Computed values

At the PET-OMat-S (machine-learned potential) level, Mg3Au2Cu (Cmmm) (on the lattice of Mg3Ir2Cu) (remark: without LO-TO splitting) shows a highest zone-center phonon of 337 cm-1. According to DFT-HSE06, C49 hafnium disilicide (Cmcm) (remark: without LO-TO splitting) has a highest zone-center phonon of 451 cm-1.